Hg on Mg's site in MgO (space group Fm-3m) (charge -1, spin 1/2, about Oh symmetry, nucleus: Hg with 6 O at 2.36 Å, part of the defect and with the most spin) was studied in PBEsol on HSE06 geometries (remark: the isotropic part lacks core polarization), where its A_iso(¹⁹⁹Hg) equals 20634 MHz and its anisotropic ¹⁹⁹Hg hyperfine constant b (A∥ = a + 2b) equals 0.00 MHz. Within hybrid DFT (HSE06), Hg on Ga's site in β-Ga2O3 (space group C2/m) (charge 0, spin 1/2, on the Ga site with 6 O at a mean 2.00 Å, about C1 symmetry, nucleus: Hg with 6 O at 2.10 to 2.40 Å, part of the defect and with the most spin) (remark: the isotropic part lacks core polarization) is found to have an A_iso(¹⁹⁹Hg) of -1972 MHz and an anisotropic ¹⁹⁹Hg hyperfine constant b (A∥ = a + 2b) of -156 MHz. Si-site Hg in β-Si3N4 (charge +1, spin 3/2, about C1 symmetry, nucleus: Hg with 4 N at 2.04 to 2.15 Å, part of the defect, 2.13 Å from the atom with the most spin) was studied in PBEsol on HSE06 geometries (remark: the ground state is unsure; the isotropic part lacks core polarization), where its A_iso(¹⁹⁹Hg) equals -242 MHz and its anisotropic ¹⁹⁹Hg hyperfine constant b (A∥ = a + 2b) equals 6.96 MHz. Within hybrid DFT (HSE06), Ga-site Hg in wurtzite GaN (charge +1, spin 1, about Cs symmetry, nucleus: Hg with 4 N at 2.12 to 2.29 Å, part of the defect, 2.28 Å from the atom with the most spin) (remark: the isotropic part lacks core polarization) is found to have an A_iso(¹⁹⁹Hg) of -1572 MHz and an anisotropic ¹⁹⁹Hg hyperfine constant b (A∥ = a + 2b) of -40.0 MHz. Ti-site Hg in tetragonal SrTiO3 (space group I4/mcm) (charge -1, spin 1/2, about C1 symmetry, nucleus: Hg with 6 O at 2.09 to 2.26 Å, part of the defect and with the most spin) was studied in r²SCAN on HSE06 geometries (remark: this charge is never the stable one; some of the distortion may be the host's own; the isotropic part lacks core polarization), where its A_iso(¹⁹⁹Hg) equals -1220 MHz and its anisotropic ¹⁹⁹Hg hyperfine constant b (A∥ = a + 2b) equals -152 MHz.